- reaction SeF2(g) + e⁻ → SeF⁺(g) + F(g) + 2e⁻: r2SCAN-D4//ωB97X-D3(BJ) (remark: not checked against measurements) thermochemical reaction threshold ΔE(0 K) 13.31 eV
- the gas-phase dissociative ionization e⁻ + B2H6 → BH3⁺ + BH3 + 2 e⁻: r2SCAN-D4//ωB97X-D3(BJ) (remark: not checked against measurements) thermochemical reaction threshold ΔE(0 K) 13.54 eV
- the gas-phase dissociative electron attachment e⁻ + BH2(CF3) → BH2⁻ + CF3: B2GP-PLYP-D3(BJ)//ωB97X-D3(BJ) (remark: not checked against measurements; a ground state's spin is unsure) thermochemical reaction threshold ΔE(0 K) 4.16 eV
- formation of the CO⁺/Ru(CO)⁻ ion pair in electron collisions with free Ru(CO)2 molecules: CCSD(T)//ωB97X-D3(BJ) (remark: not checked against measurements; spin-contaminated) thermochemical reaction threshold ΔE(0 K) 14.57 eV